{"compound": "reaction Rh(CH₂CHCH₂)₃* + O* → Rh(CH₂CHCH₂)₂* + CH₂CHCH₂O* on Rh(111) precovered with 5.1 O per nm²", "system": "in-plane cell area 1.57 nm²", "method": "rev-vdW-DF2", "remark": "this method missed its lab check on clean surfaces' barriers; the barrier may be too high, as the path starts above the reactants' lowest state; the barrier may be too low, as DFT didn't follow the whole path; DFT didn't follow the whole path", "activation barrier from reactants adsorbed at infinite separation [eV]": 2.04}
{"compound": "amorphous indium-gallium oxide (3:1 In:Ga)", "system": "hydroxyl's O at interstitial H (charge -1; with two electrons trapped on metals)", "method": "LAK on r2SCAN geometries", "remark": "such values missed their lab check; a learned potential made the glass; most sites may ionize in a larger cell; some sites aren't minima in HSE06; some sites include a lasting rearrangement of the glass; most sites are probably less stable than at charge +1", "mean magnitude of the ¹⁷O quadrupolar coupling constant C_Q over 15 sites [MHz]": 5.76, "¹⁷O NMR quadrupolar coupling magnitude abs(C_Q), lowest of 15 sites [MHz]": 1.40, "¹⁷O C_Q magnitude (max of 15 sites) [MHz]": 7.72, "SD (1σ) of abs(C_Q) for ¹⁷O over 15 sites [MHz]": 1.55, "size of the quadrupole coupling C_Q of ¹⁷O (mean over the 6 sites where it's bonded to 2 In) [MHz]": 6.45, "size of the quadrupole coupling C_Q of ¹⁷O (mean over the 5 sites where it's bonded to 3 In) [MHz]": 4.44}
{"compound": "the gas-phase reaction MoO2Br2 + SiH(OSiH3)3 → MoH(O)(OSi(OSiH3)3)Br2", "system": "second reactant: a molecular model of a hydride; surface modeled: silica", "method": "PW6B95-D3(BJ)//ωB97X-D3(BJ)", "remark": "not checked against measurements", "reaction enthalpy ΔH_r (298 K) [kJ mol⁻¹]": -97.3}
{"compound": "InGaZnO4", "space_group": "P2/m", "system": "Ga on Zn's site next to N on O's site, Ga and Zn ordered in rows, charge +1, spin 1/2, on the O site with 2 Ga and 2 Zn at a mean 2.03 Å, about Cs symmetry, nucleus: O with 1 Ga at 1.91 Å and 3 In at 2.20 to 2.21 Å, 2.8 Å from the atom with the most spin", "method": "PBEsol on HSE06 geometries", "isotropic hyperfine parameter a for ¹⁷O [MHz]": -3.86, "A_dip(¹⁷O) (A∥ = A_iso + 2A_dip) [MHz]": -6.29, "¹⁷O nuclear quadrupole coupling e²Qq/h [MHz]": -1.36, "Voronoi spin population of the atom [electrons]": 0.036}
{"compound": "clean Si₀.₅Ge₀.₅(100) p(2x2) slab with tilted dimers", "system": "one impact of a neutral 25 eV Ar atom, incident along the normal, aimed at a point 0.1 Å from the middle of the widest gap between the top atoms, on a line that passes 0.51 Å from Ge 2.9 Å below the top and 1.52 Å from Ge 4.3 Å below the top, slab at 0 K, depths below the host's highest atom, negative above it", "method": "r2SCAN molecular dynamics", "remark": "one trajectory, not a mean", "projectile kinetic energy E_k at time 39.6 fs [eV]": 5.19, "projectile kinetic energy E_k at time 43.7 fs [eV]": 4.29, "projectile kinetic energy E_k at time 66.9 fs [eV]": 6.45, "projectile kinetic energy E_k at time 107.3 fs [eV]": 5.72, "projectile kinetic energy E_k at time 142.5 fs [eV]": 6.67, "projectile kinetic energy E_k at time 165.4 fs [eV]": 6.72}
{"compound": "Cu2O(100) with 5.6 bridging OH per nm² (a model of copper's native oxide)", "system": "reaction C6H11O* + H* → C6H12O at a full inhibitor layer of 3-hexyne (bound by hexyne + H* → C6H11*; 2.8 per nm²), 1.43 nm² cell", "method": "transition-state theory on optB88-vdW//r2SCAN+rVV10", "remark": "r2SCAN+rVV10 missed its lab check on layers' densities and losses", "E_a(forward, 250 °C) in the Arrhenius rate law [eV]": 1.37, "common logarithm of the forward-reaction rate coefficient in s⁻¹ at 250 °C": -0.9, "log10 of the backward rate constant (s⁻¹) at 250 °C": 12.7, "k_B T² d ln k_des/dT for the gaseous product at 250 °C [eV]": 1.47, "250 °C desorption rate constant of the gaseous product, as log10(k/s⁻¹)": 5.0}
{"compound": "F/NH-terminated a-Si₃N₄ (4.3 F/nm², 4.3 NH/nm²)", "system": "etch step (*N)3SiF + CHF3(g) → (*N)2SiF2 + *N(CHF2) (CHF3 breaking the Si-N back bond), central Si with r(Si–F) = 1.58 Å and r(Si–N) = 1.73, 1.77, 1.80 Å before reaction, scissile bond 1.73 Å, A_cell = 1.16 nm²", "method": "RPBE//r2SCAN+rVV10", "remark": "not checked against measurements; its edge-sharing tetrahedra may be unusually reactive; one patch of a glass that a learned potential made; one site of one small amorphous model; the surface is metastable, as it has a lower form", "product energy relative to the separated reactants [eV]": 1.68}
{"compound": "O interstitial near the amorphous HfO₂/amorphous SiO₂ interface", "system": "2.2 Å into the amorphous SiO2 from interface 2, bonded to 1 O + 1 Si at charge 0, bonded to 1 Hf + 1 Si at charge -2", "method": "TASK", "remark": "one site in one model; a metastable level in HSE06; includes a wider rearrangement of the stack; the defect moves or rebonds away from this site; not converged with the cell's size; the same calculation in HSE06 missed its lab check", "trap energy E_T − E_V for the 0/-1 transition, with respect to the a-HfO₂ valence band [eV]": 0.77, "trap energy E_T − E_V for the -1/-2 transition, with respect to the a-HfO₂ valence band [eV]": 0.93}